Computed values

Formula	Space group	Functional	Transverse elastic wave velocity in the polycrystal [km/s]	Debye characteristic temperature from elastic data [K]
La2Lu2Te2SeS	P2/m	HSE06	2.056	227.0
Ti-Ag-Au compound Ti6Ag3Au5	Amm2	MACE-MPA-0 (machine-learned potential)	2.027	263.1
Y-Ni-Ru-Ga compound Y4Ni3RuGa	Cm	MACE-MPA-0 (machine-learned potential)	2.175	267.6
Zr3Ti3CoSeS	P-6	r2SCAN	3.539	458.0
Ru-Ir-Co compound Ru2Ir2Co	R3m	PBEsol	3.590	502.0
hafnium chromium zinc nitride Hf7CrZn4N4	Cm	MACE-MPA-0 (machine-learned potential)	2.471	331.0
Ti4C2SnPb	P2/m	PET-MAD-S 1.6 (machine-learned potential)	3.193	422.9
Ag2In2Te3Se	C2	PET-MAD-S 1.6+D3(BJ) (machine-learned potential)	1.410	149.5
Ca6SeTe4S	C2/m	r2SCAN	2.724	289.2
Ag6Ga4Al2Se5S7	P1	PET-OMat-S+D3(BJ) (machine-learned potential)	1.865	221.7
Zn2AlIn3Si2N8	C2	SevenNet-0+D3(BJ) (machine-learned potential)	3.608	520.7
Fe-Pt-Pd-Ni compound Fe5Pt2Pd2Ni	P4mm	PBEsol	2.875	408.1
Ag2Cu2Cd2SnGeSe8	C2	MACE-MPA-0 (machine-learned potential)	1.597	179.8
Mg2Y4MnCrB2	I4/mmm	r2SCAN	3.486	408.0
potassium rubidium gold bromide K5RbAu2Br4	C2	MACE-MPA-0 (machine-learned potential)	1.365	134.2
Ba2SrFe2SnO9	P-3m1	r2SCAN	3.825	544.2
Zr-Mn-Zn-Cu compound ZrMnZn3Cu	R3m	LDA	2.991	416.7
tantalum niobium nitride Ta5Nb3N6	C2/m	PET-OMat-S (machine-learned potential)	3.397	491.6
Hf-Sc-Ru-In compound Hf2ScRu4In	P2/m	PET-OMat-S (machine-learned potential)	2.674	347.1
HfZr5B3N2	Cm	PET-OMat-S (machine-learned potential)	3.805	512.1
Ba2ZnHg3Al2Ge2	C2	PET-OMat-S (machine-learned potential)	1.653	186.9
magnesium zinc cadmium sulfide Mg2ZnCdS4	Cm	PET-OMat-S (machine-learned potential)	2.578	302.4
Hf5TiSi4	P4/m	PET-MAD-S 1.6 (machine-learned potential)	3.077	389.6
YSc3CNS2	C2/m	PET-OMat-S (machine-learned potential)	4.535	595.0